Computed values

[r2SCAN] LiC6 [P6/mmm]: incompressibility = 161 GPa
[r²SCAN+rVV10] BeSiN2(010) (Pna2_1)/SnO2(100) (P4_2/mnm) stack, fit 2: work per unit area to separate the interface into two free surfaces = 2.21 J/m2, closest atomic contact across the interface = 1.57 Å, interface dipole = -0.457 eV
[r²SCAN+rVV10 with HSE06 band edges] CaS(100) (Fm-3m)/SiGe(110) (F-43m) interface: valence band discontinuity ΔEv (positive if higher in CaS) = -2.38 eV, conduction band discontinuity ΔEc (positive if higher in CaS) = 0.00858 eV
[r2SCAN] Rh3Ti on amorphous ZrO2 (remark: a learned potential made the glass): Φm,vac (separated metal slab) = 4.34 eV, work of adhesion Wad for rigid separation = 2.42 J/m2
[r²SCAN+rVV10] La2O3(110) (Ia-3)/SrTiO3(110) (Pm-3m) stack: work per unit area to separate the interface into two free surfaces = 1.63 J/m2, closest atomic contact across the interface = 1.92 Å, interface dipole = -2.29 eV
[r²SCAN+rVV10] Fm-3m LiCl(100) on C2/c LuNbO4(010): work per unit area to separate the interface into two free surfaces = 0.874 J/m2, closest atomic contact across the interface = 1.94 Å, interface dipole = -0.298 eV
[r²SCAN+rVV10] MgO(100) (Fm-3m)/B6As(10-11) (R-3m) stack: work per unit area to separate the interface into two free surfaces = 0.431 J/m2, closest atomic contact across the interface = 2.74 Å, interface dipole = -0.224 eV
[r²SCAN+rVV10] Fm-3m Al(111) on F-43m AlSb(111)B, fit 3: closest atomic contact across the interface = 2.63 Å, interface dipole = -0.397 eV
[r²SCAN+rVV10 with HSE06 band edges] Ni(111) on Nb2O5(110) (B-type pentoxide structure): n-type Schottky barrier height = 1.10 eV
[r²SCAN+rVV10 with HSE06 band edges] SiO2(001) (I-42d)/ScAlN2(010) (Pmc2_1) [wurtzite (10-10)] interface: valence band discontinuity ΔEv (positive if higher in SiO2) = -3.14 eV, conduction band discontinuity ΔEc (positive if higher in SiO2) = 0.478 eV
[r²SCAN+rVV10] Ba4N2Br [R-3m]: volume per atom = 31 Å3/atom
[G0W0@r²SCAN] Ca(BF4)2 [P4/nnc]: calculated Eg^dir (G0W0+SOC) = 13.67 eV, calculated G₀W₀+SOC gap difference Eg(direct) − Eg(fundamental) = 0.00 eV